First-principles data

Cu–F bond cleavage on electron attachment to gas-phase CuF giving F⁻ and neutral Cu | PBE0-D3(BJ)//ωB97X-D3(BJ) (remark: not checked against measurements) | thermodynamic threshold energy at 0 K: 0.71 eV